Computed values

Calculations on the initial uptake of HfCl4 after the inhibitor butanethiol (100 Pa; a layer with a one-molecule gap in each cell wherever it stays) on wurtzite CoO(0001) with 5.7 bridging OH per nm² (a model of cobalt's native oxide) versus amorphous SiO2 with 4.1 OH per nm² (precursor at 10 Pa) with transition-state theory on r²SCAN+rVV10 (no better than guessing on published processes) (remark: this method missed its lab check on sticking probabilities; first steps on ideal surfaces, not a film's selectivity; one patch of a glass that a learned potential made; the slab has a lower form; this approach missed its lab check on selectivity; uptake on oxidised Co is rough) yield a log₁₀(r(oxidised Co)/r(SiO<sub>2</sub>)), T = 150 °C of -7.7, a log₁₀(r(oxidised Co)/r(SiO<sub>2</sub>)), T = 250 °C of -7.1 and a log₁₀(r(oxidised Co)/r(SiO<sub>2</sub>)), T = 350 °C of -6.6.